Calculated properties

DFT (r2SCAN) run on Ti2MnFe (space group Fm-3m) finished: crystal density = 6.09 g/cm^3, E_compound − E_competing phases = 24 meV atom⁻¹, atomization energy per atom = 4.47 eV/atom, D(E_F) = 1.01 per eV per atom
r²SCAN+U run on tetragonal V₃Y₄SiO₁₆ (space group #115) finished: crystal density = 4.17 g/cm^3, E_compound − E_competing phases = 49 meV atom⁻¹